Pb2Sc2Se5 [P-3m1], P_{Se} center (next to 3 Sc), 1 out of 20 | DFT-LDA (remark: doubtful: it includes the strain energy of another functional's geometry) | ΔE_sub 2.47 eV
HfPtSe4 [P-3m1], Br_{Se} center (next to 3 Pt), 1 out of 16 | r2SCAN+rVV10 (remark: doubtful: it includes the strain energy of another functional's geometry) | ΔE_sub 0.57 eV
beta-AlF3, Si_{Al} center (site 1 of 2), 1 out of 6 | SevenNet-l3i5 (machine-learned potential) | ΔE_sub 4.33 eV
ordered In0.5Al0.5P0.5As0.5 [Pmm2], Se_{P} center, 1 out of 8 | r2SCAN meta-GGA | ΔE_sub 0.75 eV
Ge2Hf3 [P4/mbm], Nb_{Hf} center (4-fold site), 1 out of 18 | DFT (PBE) | ΔE_sub 0.15 eV
PtS4Sn [P3m1], Bi_{Pt} center, 1 out of 4 | r2SCAN meta-GGA (remark: doubtful: it includes the strain energy of another functional's geometry) | ΔE_sub 1.42 eV
Sn2SiGe3 [P3m1], Ga substituting for Sn (next to 4 Ge), 1 in 8 | DFT (PBE) | ΔE_sub -0.15 eV
MoRu7 [Cmm2], Pb_{Mo} center, 1 out of 4 | DFT (PBE) (remark: doubtful: it includes the strain energy of another functional's geometry) | ΔE_sub 2.45 eV
α-CdO4S, Ga_{Cd} center, 1 out of 4 | DFT-LDA (remark: doubtful: it includes the strain energy of another functional's geometry) | ΔE_sub 0.93 eV
ordered CdSe0.2Te0.8 [R3m], As_{Te} center (site 1 of 4), 1 out of 16 | DFT (PBE) | ΔE_sub 1.45 eV
Ag9AuIn2 [P4/mmm], Pb_{In} center, 1 out of 4 | r2SCAN meta-GGA (remark: doubtful) | ΔE_sub 0.71 eV
Li2O [Fm-3m], Zn substituting for Li, 1 in 16 | DFT (PBE) | ΔE_sub 3.82 eV